Simulation summary

When an O atom (neighbours In at 2.14 Å (which has 5 O), In at 2.17 Å (5 O), In at 2.22 Å (5 O), In at 2.31 Å (6 O); 2.76 Å from the defect) at an O vacancy holding one H (charge +1; as H on metal; the missing O was bonded to 2 In and 1 Ga; nearest metals Ga at 2.0 Å, In at 2.4 Å, In at 2.7 Å, In at 3.1 Å and In at 3.3 Å) in amorphous In-Ga-Zn oxide (In:Ga:Zn = 10:1:1) is calculated with LAK ΔSCF on r2SCAN geometries (remark: not checked against measurements; a learned potential made the glass; without the cell's charged background, about 0.2 eV higher per unit of positive charge), the ΔBE(O 1s) relative to the O mean in the defect-free film is 0.24 eV.
When the recoil ejection of S from the surface of one-layer-thick 2D WS2 (kick 25° from the outward normal at a random open azimuth to the S atom, which has 3 S-W bonds to the surface and is outermost, 1.39 nm² cell at 0 K, one trajectory after a recoil of 6.614 eV) is calculated with r2SCAN molecular dynamics, the pull-back force on S at 234.42 fs is 0.11 eV/Å.
When Mg on Hf's site next to N on O's site in monoclinic HfO2 in P21/c (charge +2, spin 1/2, on the O site with 3 Hf at a mean 2.08 Å, about C1 symmetry, nucleus: O with 1 N at 1.36 Å and 2 Hf at 2.15 to 2.26 Å, 1.36 Å from the atom with the most spin) is calculated with HSE06, the p-orbital spin population in the atom's PAW sphere is 0.094 electrons.
When an O atom (bonded to 1 Ga and 2 Zn; to 4 Zn without the defect; 2.65 Å from the defect) at an O vacancy holding two H (charge 0; as two H on metals; the missing O was bonded to 2 Ga and 1 Zn; nearest metals Ga at 1.7 Å, Zn at 1.9 Å, Ga at 2.9 Å, Zn at 3.4 Å and Zn at 3.6 Å) in amorphous Ga-Zn oxide (Ga:Zn = 1:5) is calculated with HSE06 on r2SCAN geometries (remark: such values missed their lab check; a learned potential made the glass; includes a lasting rearrangement of the glass), the oxygen-17 quadrupolar coupling C_Q is 4.60 MHz.
When the gas-phase reaction TiCp2Cl2 + H2 → TiCpHCl2 + CpH is calculated with PBE0-D3(BJ) (remark: not checked against measurements), the reaction enthalpy at 298 K is 109.4 kJ mol⁻¹ and the reaction entropy at 298 K and 1 bar is 77 J/(mol K).
When an O vacancy near the interface of amorphous Al2O3 on amorphous SiO2 (1.4 Å into the amorphous SiO2 from interface 2, at a site bonded to 1 Al + 1 Si) is calculated with HISS (remark: one site in one model; not converged with the cell's size; the same calculation in HSE06 missed its lab check), the U_eff (q = +1) is -1.41 eV.
When the reaction Si-O + HF → Si-F + H-O of one molecule with one Si-O bond in amorphous silicon oxycarbide with 9% C and no H (modelled as Si42C10O64) (at one 1.7 Å bond picked for a low transition state, with the attacked Si bonded to 3 O and 1 C, and the leaving O to 2 Si at an angle of 125° to the bond, with the molecule beside it, before it reacts) is calculated with r2SCAN+rVV10 (remark: the glass is a bond-switching model), the separation between the Si under attack and the departing O is 1.73 Å, the Si–F distance (attacked atom to the molecule's F) is 2.92 Å, the distance between the attacking molecule's fluorine and the transferring hydrogen is 0.95 Å and the distance d(O–H) between the leaving and transferred atoms is 1.79 Å.
When the reaction Mo(CO)6 → Mo(CO)5* + CO on 4H-SiC(0001), with one H on each top Si atom (0.98 nm² cell) is calculated with ωB97M-V//r2SCAN+rVV10 (remark: not checked against measurements; on the hexagonally stacked one of this polytype's two terraces), the reaction energy to the adsorbed products, relative to the separated reactants is 0.47 eV, the ΔE_r for non-interacting reactants going to non-interacting products is 0.63 eV and the desorption energy of the gaseous by-product is 0.17 eV.
When an oxygen–boron defect pair (O_{i}–B_{Ge}) in diamond-cubic Ge (in its lowest form at each charge) is calculated with r2SCAN, the lowest of the three principal elastic dipole components, charge -1, Fermi level pinned to the VBM (positive = lattice dilation) is -6.2 eV, the intermediate principal value of the elastic dipole tensor (positive = expansive) for charge state -1, Fermi level at the VBM is -6.0 eV and the largest eigenvalue of the defect force-dipole tensor at charge -1, with the Fermi level at the valence band edge (positive when the defect expands the lattice) is 6.5 eV.
When Al in Fm-3m (in compression along [111], other stresses relaxed) is calculated with r2SCAN, the E (small strain) is 124 GPa.
We ran r2SCAN on polar orthorhombic (Pca21) HfO2 with Sr on 6.25% of the cation sites and compensating vacancies on 3.12% of the O sites ((001) film at 0% biaxial strain, one quasi-random Hf30Sr2O62 cell) (remark: not checked against measurements) and found that its calculated band gap (counting any defect levels) is 4.15 eV.
We ran rev-vdW-DF2 on the reaction Co(tmeda)Cl2* + SiCl3* → Co(tmeda)Cl* + SiCl4* on Co/Si-terminated CoSi(100) (tmeda: tetramethylethylenediamine) (remark: this method missed its lab check; the saddle has no imaginary mode on a rigid slab; the barrier may be far too high, as the path may not begin at the reactant's lowest pose) and found that its E_a relative to separately adsorbed reactants is 2.10 eV.
We ran RPBE//rev-vdW-DF2 on the elementary step Al(C2H5)3Br* + TaBr4* → Al(C2H5)2Br* + Ta(C2H5)Br4* on Al-terminated Al3Ta(110) (remark: this method puts whole depositions too far uphill) and found that its reaction energy at infinite separation of the adsorbed species is 0.70 eV.
When an isolated pair of neutral Sc and Rh atoms (lowest electronic state found, relative to the separate atoms) is calculated with scalar-relativistic ωB97M-V (remark: not checked against measurements), the E_int at R = 0.25 Å is 9781.4 eV, the E_int at R = 0.3 Å is 6520.9 eV, the E_int at R = 0.35 Å is 4377.9 eV, the E_int at R = 0.4 Å is 3051.4 eV, the E_int at R = 0.45 Å is 2197.3 eV and the E_int at R = 0.5 Å is 1620.5 eV.
We ran r2SCAN on an O atom (bonded to 2 In and 1 Ga; 2.16 Å from the defect) at interstitial H (charge +1; as a hydroxyl; nearest metals Zn at 2.6 Å, In at 2.6 Å, In at 2.6 Å, Zn at 3.0 Å and Ga at 3.0 Å) in amorphous 2:1:1 indium-gallium-zinc oxide (remark: such values missed their lab check; a learned potential made the glass) and found that its oxygen-17 quadrupolar coupling C_Q is 4.34 MHz and its η (EFG) is 0.87.
When the reaction OH* + EtOH → OEt* + H2O (EtOH = ethanol) on amorphous Ta2O5 surface bearing 4.7 OH groups per nm² (1.27 nm² cell, gas at 10 Pa) is calculated with transition-state theory on HSE06-D3(BJ)//r2SCAN+rVV10 (remark: not checked against measurements; one patch of a glass that a learned potential made; the slab has a lower form), the Arrhenius activation energy for product desorption into the gas phase at 250 °C is 0.44 eV and the common logarithm of k_des in s⁻¹ for the volatile product at 250 °C is 11.5.